DFT results

At the PBE level, BaHfCCl (R3m) shows a ΔH$_{f}$ of -0.8 eV atom⁻¹.
According to PBE+U, Ba$_{3}$NiRhO$_{6}$ (R$\bar{3}$c, rhombohedral) has a ΔH$_{f}$ of -2.3 eV atom⁻¹.
According to PBE+D3(BJ), WTiMo2S8 (Pm, No. 6) has a ΔH$_{f}$ of -0.9 eV atom⁻¹.
According to PBEsol, TiZr4O10 (I4/mmm) has a ΔH$_{f}$ of -3.4 eV atom⁻¹.
According to PET-OMat-S (machine-learned potential), Fe4CoMn (Pm) has a ΔH$_{f}$ of 0.0 eV atom⁻¹.
At the SevenNet-l3i5 (machine-learned potential) level, PbCaSb$_{4}$O$_{12}$ (P$\bar{3}$1m, trigonal) shows a ΔH$_{f}$ of -1.7 eV atom⁻¹.
At the r2SCAN level, SiCO$_{4}$ (P2$_{1}$, monoclinic) shows a ΔH$_{f}$ of -2.0 eV atom⁻¹.
According to PET-MAD-S 1.6 (machine-learned potential), Al$_{2}$SbP (P$\bar{4}$m2, tetragonal) has a ΔH$_{f}$ of -0.4 eV atom⁻¹.